Computed values

hydroxylated wurtzite ZnO(0001), with 5.6 bridging OH per nm², surface Zn atom (bonded to 3 O, and to N of the adsorbate; 1.2 Å below the adsorbate-free surface's top heavy atom; one of 2 alike) beside the adsorbed product of the step O-H* + Hf(NMe2)4 → O-Hf(NMe2)3* + HNMe2, coverage 0.92 per nm²; r2SCAN on r2SCAN+rVV10 geometries (remark: the slab has an unscreened polarization field; the product may have lower forms); ground-state Bader charge of Zn: 1.23 e; Bader charge of Zn with the core hole (hole charge included): 1.80 e; range of initial-state Zn 2p3/2 core-level shifts among like atoms (max − min): 0.15 eV
zinc blende ZnS, S_Zn defect, charge 0, atom: Zn with 4 S at 2.25 to 2.37 Å, 4.5 Å from the defect; r²SCAN; ground-state Bader charge of Zn: 0.93 e; change in Zn Bader charge relative to the perfect crystal: -0.01 e
WC (space group P-6m2), vacancy-mediated migration of Zn, C-site substitutional–vacancy pair, vacancy also on the C site; r²SCAN; Bader charge on Zn in the most stable configuration: -0.44 e; magnetic moment of the zinc atom in the minimum-energy configuration: 0 Bohr magnetons; defect-induced volume change upon relaxation, lowest-energy state: 9.5 Å^3; minimum Zn-W distance in the ground state: 2.31 angstrom; minimum Zn-C distance in the ground state: 2.84 angstrom
Ti2CN (space group I41/amd), Zn_N defect, chemically ordered alloy; r²SCAN; q_Bader(Zn): -0.69 e; Zn magnetic moment: 0 Bohr magnetons; Ω_rel: 12.0 Å^3; d_min(Zn-Ti): 2.34 angstrom; d_min(Zn-C): 3.03 angstrom